First-principles data

Formula & Symmetry & System & Theory & Result \\
\hline
body-centered cubic V & - & substitutional Mg impurity, 1 in 32 & DFT-HSE06 & density of states within about 0.4 eV of the Fermi level 1.114 states/eV per atom \\
L12 TiCo$_3$ & Pm-3m, no. 221 & substitutional Ta impurity at the Ti site, 1 in 8 & PBEsol+DMFT & largest lasting moment of a d shell in the paramagnet 0.371 μB; largest instantaneous moment of a d shell 1.615 μB \\
TiMnCoGe & F-43m, no. 216 & - & r2SCAN+rVV10 & volume 11.9 Å³ per atom \\
Nb$_2$CuCS$_2$ & P3m1, no. 156 & neutral Cu antisite on the S site (6-fold site), 24-atom cell, from the pure elements & r2SCAN+SOC & defect formation energy 3.09 eV \\
ZrPd7As2 & I4/mmm & Ta substituting for Zr, 1 in 5 & MACE-MPA-0 (machine-learned potential) & substitution energy 1.51 eV \\
Ta$_5$Mo$_2$ (0001) surface & R-3m, no. 166 & 6.5 Å film & DFT-r2SCAN & computed band gap 0.00 eV \\
inverse Heusler Mn2CoGe & F-43m & Pb substituting for Ge, 1 in 8 & MACE-MPA-0 (machine-learned potential) & substitution energy 2.55 eV \\
U$_2$Cu$_4$As$_5$ (101) surface & I4/mmm, no. 139 & 3.9 Å film & DFT-PBEsol & work function 4.72 eV \\